DFT results

When rhombohedral Ga$_5$Bi$_2$ (R$\bar{3}$m) is calculated with r²SCAN+D4, the V/N is 22 Å^3/atom.
When AlGe8Sb (R3m) is calculated with r²SCAN+rVV10, the G is 47 GPa and the Young's modulus is 114 GPa.